{"compound": "NaLaCdO3", "space_group": "Imm2", "method": "HSE06", "E_f [eV per atom]": -2.14}
{"compound": "orthorhombic Rb2N4OC", "space_group": "No. 42", "method": "r2SCAN+rVV10", "E_f [eV per atom]": -0.68}
{"compound": "rhombohedral AgRhH2", "space_group": "No. 166", "method": "r2SCAN", "E_f [eV per atom]": -0.01}
{"compound": "RuBe", "space_group": "Cmcm", "method": "r2SCAN", "E_f [eV per atom]": -0.25}
{"compound": "Li2Ni3P", "space_group": "P-3m1", "method": "PBE", "E_f [eV per atom]": -0.32}
{"compound": "tetragonal KGe2I5", "space_group": "No. 140", "method": "r2SCAN+rVV10", "E_f [eV per atom]": -0.60}
{"compound": "trigonal Cd2Ca3N", "space_group": "No. 164", "method": "r2SCAN", "E_f [eV per atom]": -0.49}
{"compound": "PdIn2Sn2", "space_group": "P4bm", "method": "PBE", "E_f [eV per atom]": -0.23}
{"compound": "enargite-type copper selenophosphate", "method": "HSE06", "E_f [eV per atom]": -0.28}
{"compound": "matlockite (lead chloride fluoride)", "method": "r2SCAN", "E_f [eV per atom]": -2.04, "experiment": "formation enthalpy -534.7 kJ/mol (298 K)"}
{"compound": "monoclinic ordered Na1.5Li2.5SiO4", "space_group": "No. 9", "method": "r2SCAN", "E_f [eV per atom]": -2.45}
{"compound": "orthorhombic Pt2BaO4", "space_group": "No. 62", "method": "r2SCAN", "E_f [eV per atom]": -1.35}
{"compound": "Cu2O2S", "space_group": "I-4", "method": "r2SCAN", "E_f [eV per atom]": -0.71}
{"compound": "CaTh2N2Se2", "space_group": "R-3m", "method": "r2SCAN", "E_f [eV per atom]": -2.23}
{"compound": "rhombohedral Sc4TbS5", "space_group": "No. 166", "method": "r2SCAN", "E_f [eV per atom]": -2.14}
{"compound": "tetragonal RuMg2H2", "space_group": "No. 139", "method": "r2SCAN", "E_f [eV per atom]": -0.29}
{"compound": "orthorhombic Tl3Hg4Pd2Pr", "space_group": "No. 38", "method": "r2SCAN+rVV10", "E_f [eV per atom]": -0.27}
{"compound": "orthorhombic RuMoGe", "space_group": "No. 62", "method": "r2SCAN", "E_f [eV per atom]": -0.08}
{"compound": "trigonal IrLi3H2", "space_group": "No. 164", "method": "r2SCAN", "E_f [eV per atom]": -0.38}
{"compound": "NaLi2TlCl6", "space_group": "C2/m", "method": "r2SCAN+rVV10", "E_f [eV per atom]": -1.62}
{"compound": "Mo3SiP2", "space_group": "P-62m", "method": "r2SCAN", "E_f [eV per atom]": -0.57}
{"compound": "GaTeBr3Cl4", "space_group": "Cm", "method": "r2SCAN+D4", "E_f [eV per atom]": -0.88}
{"compound": "hexagonal trithallium phosphate", "space_group": "No. 173", "method": "r2SCAN", "E_f [eV per atom]": -1.68}
{"compound": "GeICl4", "space_group": "P-1", "method": "optB86b-vdW", "E_f [eV per atom]": -0.87}